{"compound": "WNb", "space_group": "Fd-3m", "method": "MS0", "enthalpy of formation [eV per atom]": -0.08}
{"compound": "Ga₂BAlN₃As", "space_group": "No. 6", "method": "RPA@r2SCAN", "enthalpy of formation [eV per atom]": -0.62}
{"compound": "beryllium zinc selenide BeZn₃Se₄", "space_group": "No. 115", "method": "DFT (r2SCAN)", "enthalpy of formation [eV per atom]": -0.85}
{"compound": "Ti2Sn", "space_group": "P63/mmc", "method": "MS0", "enthalpy of formation [eV per atom]": -0.44}
{"compound": "sodium copper silver chloride NaCu₂Ag₃Cl₆", "space_group": "No. 5", "method": "DFT-LDA", "remark": "doubtful: it includes the strain energy of another functional's geometry", "enthalpy of formation [eV per atom]": -0.72}
{"compound": "KMg4Bi3", "space_group": "P4/mmm", "method": "DFT (r2SCAN)", "enthalpy of formation [eV per atom]": -0.45}
{"compound": "Mn2VO4", "space_group": "C2/m", "method": "DFT (r2SCAN)", "remark": "not the ground state", "enthalpy of formation [eV per atom]": -2.17}
{"compound": "intermetallic BaCaZn₂Ga₂", "space_group": "No. 164", "method": "r2SCAN+SOC", "enthalpy of formation [eV per atom]": -0.45}
{"compound": "Ti₃VC₂Ge₂", "space_group": "No. 156", "method": "DFT (r2SCAN)", "enthalpy of formation [eV per atom]": -0.83}
{"compound": "Ga₄P₃As", "space_group": "No. 156", "method": "PBEsol+D3(BJ)", "enthalpy of formation [eV per atom]": -0.33}
{"compound": "sodium lithium zinc sulfide NaLiZnS₂", "space_group": "No. 156", "method": "SCAN+rVV10", "enthalpy of formation [eV per atom]": -1.29}
{"compound": "Zn₂Si₂P₂SbAs", "space_group": "No. 5", "method": "SCAN", "remark": "doubtful: it includes the strain energy of another functional's geometry", "enthalpy of formation [eV per atom]": -0.19}
{"compound": "rubidium rhodium telluride RbRhTe₂", "space_group": "No. 166", "method": "hybrid DFT (HSE06)", "enthalpy of formation [eV per atom]": -0.80}
{"compound": "intermetallic CaZn₂In", "space_group": "No. 225", "method": "DFT (r2SCAN)", "enthalpy of formation [eV per atom]": -0.26}
{"compound": "Zr3Au3Cu2", "space_group": "P-62m", "method": "PET-OMAD-S (machine-learned potential)", "enthalpy of formation [eV per atom]": -0.44}
{"compound": "Sc2ZrN2", "space_group": "R-3m", "method": "rVV10", "enthalpy of formation [eV per atom]": -1.56}